Computed values

We ran r2SCAN on IrLa$_2$LiO$_6$ (P2$_1$/c, monoclinic) and found that its lanthanum 5d occupation number per atom is 1.1, its mean energy of the filled lanthanum 5d states measured from the valence band edge is -3.83 eV, its lanthanum 4f occupation number per atom is 0.2, its mean energy of the filled lanthanum 4f states measured from the valence band edge is -2.80 eV, its iridium 5d occupation number per atom is 6.3 and its mean energy of the filled iridium 5d states measured from the valence band edge is -4.52 eV. When Rb₂KVF₆ (C2/m) is calculated with r²SCAN+U, the rubidium 4p occupation number per atom is 6.0, the mean energy of the filled rubidium 4p states measured from the valence band edge is -10.49 eV, the potassium 3p occupation number per atom is 6.0, the mean energy of the filled potassium 3p states measured from the valence band edge is -12.64 eV, the vanadium 3d occupation number per atom is 2.9 and the mean energy of the filled vanadium 3d states measured from the valence band edge is -2.38 eV. We ran r²SCAN+U on CuGaCrO4 (P4122) and found that its copper 3d occupation number per atom is 9.2, its mean energy of the filled copper 3d states measured from the valence band edge is -3.73 eV, its gallium 4s occupation number per atom is 0.5, its mean energy of the filled gallium 4s states measured from the valence band edge is -6.33 eV, its gallium 4p occupation number per atom is 0.7 and its mean energy of the filled gallium 4p states measured from the valence band edge is -4.70 eV. When Fe2Pt9Zn (P4/mmm) is calculated with r2SCAN, the iron 3d occupation number per atom is 6.4, the iron 3d band centre (filled states only, Fermi level at zero) is -4.14 eV, the platinum 5d occupation number per atom is 9.0, the platinum 5d band centre (filled states only, Fermi level at zero) is -3.56 eV, the zinc 3d occupation number per atom is 10 and the zinc 3d band centre (filled states only, Fermi level at zero) is -7.13 eV.